Within HSE, the nitrogen vacancy with added hydrogen near the interface between Si<sub>3</sub>N<sub>4</sub> and (001) silicon (a-Si<sub>3</sub>N<sub>4</sub> side of interface 1, d = 2.1 Å) (remark: one site in one model; includes a wider rearrangement of the stack; the defect moves or rebonds away from this site; not checked against measurements) is found to have a binding energy of H relative to a free H atom (positive if bound), charge state 0 before and after binding of 5.07 eV, a binding energy of H relative to a free H atom (positive if bound), charge state -1 before and after binding of 4.04 eV and a dissociation energy to release a free H atom with the Fermi level at the CBM of Si (positive if bound) of 5.07 eV. Within HISS, W in place of Ga with additional H near the interface of amorphous SiO<sub>2</sub> atop amorphous InGaZnO<sub>4</sub> in model 2 (a-InGaZnO<sub>4</sub> side of interface 1, d = 6.8 Å) (remark: one site in one model; includes a wider rearrangement of the stack; an unsure charge correction; not checked against measurements) is found to have a H binding energy with E<sub>F</sub> at the valence band edge of a-InGaZnO<sub>4</sub> (free-atom reference, positive = bound) of 5.78 eV, an energy required to remove the H atom to a free atom, with the Fermi level at midgap of amorphous InGaZnO<sub>4</sub> of 4.01 eV and a binding energy with respect to atomic H (positive = exothermic binding) at E<sub>F</sub> = E<sub>C</sub> of amorphous InGaZnO<sub>4</sub> of 2.23 eV. a Ga dangling bond (backed by three N) after H addition, near the Si<sub>3</sub>N<sub>4</sub>/GaN(1-100) interface (in the GaN, 0.6 Å away from interface 1) was studied in HSE (remark: one site in one model; a lower structure may be missing; not checked against measurements), where its binding energy of H relative to a free H atom (positive if bound), charge state 0 before and after binding equals 3.00 eV, its H binding energy E<sub>b</sub> (free-atom reference, positive if bound, E<sub>F</sub> at GaN midgap) equals 1.55 eV and its H removal energy referenced to the free atom at E<sub>F</sub> = E<sub>v</sub> + E<sub>g</sub> of GaN (positive if bound) equals 3.00 eV. an O dangling bond (backed by one Si) with added H near the interface of SiO2 on Si(001) under 1.5% biaxial compression (a-SiO<sub>2</sub> side of interface 1, d = 5.4 Å) was studied in HSE (remark: one site in one model; a nearby site is lower; a lower state of another sort isn't counted; a lower structure may be missing; this method missed its lab check), where its energy gained on binding a free hydrogen atom when the Fermi level lies at the valence band maximum of silicon equals 5.23 eV, its hydrogen binding energy referenced to the free atom for a Fermi level in the middle of the silicon band gap (positive when bound) equals 4.75 eV and its dissociation energy to release a free H atom with the Fermi level at the CBM of Si (positive if bound) equals 4.28 eV.